Simulation summary

compound & symmetry & case & method & remark & result \\
\hline
TiSi2 & Cmcm & interstitial Rh & r2SCAN & not checked against measurements & solution energy (against bulk Rh) 0.31 eV \\
V2N & P-31m & Hf on V's site, rich limits set by the pure elements or spontaneous vacancies, ignoring other compounds & optB86b-vdW on r²SCAN geometries & not checked against measurements & solution energy (V-rich, Hf from bulk Hf) 0.35 eV; solution energy (N-rich, Hf from bulk Hf) -1.29 eV \\
TiSi$_{2}$O$_{6}$ in the amorphous state & - & one HCl molecule, at one cell's lowest site, centred 3.12 Å from the nearest atom of the undisturbed glass, closest contact H to O 2.18 Å & PBE0-D3(BJ) on r²SCAN+rVV10 geometries & not checked against measurements; a learned potential made the glass; bonds of the glass change; for the intact gas, which may also react with the glass; counted from a lower form of the glass & solution energy (from the free gas, negative if bound) -0.41 eV \\
cubic HfN & Fm$\bar{3}$m & Sb interstitial & PBEsol on r²SCAN geometries & not checked against measurements; it pushes an atom of N off its site & solution energy (against bulk Sb) 12.94 eV \\
HfAl$_{2}$O$_{5}$ in the amorphous state & - & one Ar atom, at one cell's lowest site, centred 0.74 Å from the nearest atom of the undisturbed glass, closest contact Ar to O 2.59 Å & r²SCAN+rVV10 & not checked against measurements; a learned potential made the glass; bonds of the glass change; counted from a lower form of the glass & solution energy (from the free gas, negative if bound) 1.89 eV; zero-point correction to the solution energy 0.04 eV \\
excess Sc atom dissolved in porous OSG (SiCOH) at two methyl groups per three Si & - & charge 0, mean over cells' lowest sites & r²SCAN+rVV10 on r²SCAN geometries & not checked against measurements; the glass is a bond-switching model & solution energy (against bulk Sc) 1.01 eV; solution energy (against a free Sc atom) -3.19 eV \\
an extra Ni atom in hydrogenated amorphous silicon carbide (SiC:H) with 42% H & - & charge 0, mean over cells' lowest sites & r2SCAN & not checked against measurements; the glass is a bond-switching model & solution energy (against bulk Ni) 0.88 eV; solution energy (against a free Ni atom) -3.71 eV \\
tetragonal MoSi$_{2}$ & I4/mmm & Cd on the Mo site & optB86b-vdW on r²SCAN geometries & not checked against measurements; may not be converged with the cell's size & solution energy (against bulk Cd and bulk Mo) 4.72 eV \\